Simulation summary

## Zn2Se3O [Pn-3m]
DFT-r2SCAN results
remark: doubtful: the cell and its end members may not have kept one structure
ΔE_mix vs. Fm-3m ZnO₂ and Fm-3m ZnSe₂: 114.9 meV/atom